At the r2SCAN+rVV10 level, AlB2 (10-12)/AlInP2 (100) [zincblende (110)] (remark: this method failed a lab check: work of separation) shows a work of separation of 1.32 J/m².

At the r2SCAN+rVV10 with HSE06 band edges level, a film of BeSe (110) on WSe2 (0001) shows a valence offset (film less substrate) of -1.31 eV and a conduction offset (film less substrate) of 0.608 eV.

According to r2SCAN+rVV10, TiO2 (112) (I4_1/amd)/Na2O (110), lattice match 2 has a work of separation of 1.74 J/m², a shortest distance across of 1.76 Å and an interface dipole of 2.70 eV.

At the r2SCAN+rVV10 with HSE06 band edges level, Mo (110) on a Ca3WO6 (010) substrate (remark: this method failed a lab check: a barrier's change between two metals on one substrate) shows an electron barrier of 0.401 eV and a hole barrier of 4.22 eV.

According to r2SCAN, orthorhombic GeN2Zn (space group Pna2_1) has a net magnetic moment of 0.00 μB per atom.

At the HSE06 with spin–orbit coupling level, the GaN/In0.1875Al0.4375Ga0.375N interface, pseudomorphic on GaN(10−10) shows an electron barrier from the first layer into the second of -0.0466 eV, a computed first layer's gap of 3.22 eV and a computed second layer's gap of 3.28 eV.

According to r2SCAN+rVV10, Im-3m Ta(110) on P-4m2 Ga2AsP(100) [zincblende (110)] has a shortest distance across of 2.51 Å and an interface dipole of 0.457 eV.

At the r2SCAN+rVV10 with HSE06 band edges level, hexagonal NbN (10-10) on a TbPO4 (100) substrate (remark: this method failed a lab check: a barrier's change between two metals on one substrate; 4f levels left out) shows an electron barrier of 4.38 eV and a hole barrier of 3.52 eV.

According to a dielectric-dependent hybrid with spin–orbit coupling, KNbO3/SrHfO3 on KNbO3(001) (remark: this method failed a lab check: barrier for electrons) has an electron barrier from the first layer into the second of 3.05 eV.

According to r2SCAN+rVV10 with HSE06 band edges, R-3m KPrO2(0001) on R-3m Bi2Te3(0001) (remark: 4f levels left out) has a valence offset (film less substrate) of 0.153 eV and a conduction offset (film less substrate) of 4.92 eV.

According to r2SCAN+rVV10, LaSb (100)/SrTl (100) has a work of separation of 0.997 J/m², a shortest distance across of 2.91 Å and a contact potential of -0.156 eV.

At the r2SCAN+rVV10 level, La2O7Zr2 pyrochlore shows a work of adhesion to Al(111) by r2SCAN+rVV10 of 0.98 J/m² and a wetting ratio with Al(111) by r2SCAN+rVV10 of 0.445.

At the HSE06 with spin–orbit coupling level, the AlSb/AlAs0.25Sb0.75 interface, pseudomorphic on AlSb(001) shows an electron barrier from the first layer into the second of -0.273 eV, a hole barrier from the first layer into the second of 0.0304 eV, a computed first layer's gap of 1.54 eV and a computed second layer's gap of 1.30 eV.

According to r2SCAN+rVV10, NaBr (100)/SrHfO3 (010) has a work of separation of 1.04 J/m², a shortest distance across of 2.43 Å and an interface dipole of 1.12 eV.

At the r2SCAN+rVV10 with HSE06 band edges level, Fm-3m PbTe(100) on Fm-3m RbCl(100) shows a valence offset (film less substrate) of 3.10 eV and a conduction offset (film less substrate) of -2.80 eV.

At the r2SCAN+rVV10 level, KHoS2 (0001)/GaAs (111)A, lattice match 3 shows a work of separation of 0.335 J/m², a shortest distance across of 3.30 Å and an interface dipole of -1.68 eV.